DFT results

CH<sub>2</sub>OH adsorbed on the Ru(10-15) surface with 1.8 preadsorbed Cp ligands per nm², supercell area of 1.69 nm²
functional: optB88-vdW//rev-vdW-DF2
remark: the same calculation in rev-vdW-DF2 missed its lab check on clean surfaces
formation energy (against CH4(g), H2O(g) and H2(g)): 0.73 eV

adsorbed O atom on the (111) surface of Rh precovered with 1.3 CF3C(O)CHC(O)CF3 per nm², 1.57 nm² cell, hfac: hexafluoroacetylacetonate
functional: optB88-vdW//rev-vdW-DF2
remark: the same calculation in rev-vdW-DF2 missed its lab check on clean surfaces
formation energy (against H2O(g) and H2(g)): 0.20 eV

CH2CH2OH adsorbed on Ir(111) precovered with 2.9 PF3 per nm², 1.03 nm² cell
functional: RPBE//rev-vdW-DF2
remark: the same calculation in rev-vdW-DF2 missed its lab check on clean surfaces
formation energy (against CH4(g), H2O(g) and H2(g)): 2.60 eV
change in adsorption energy from the clean surface (positive if weaker): 0.19 eV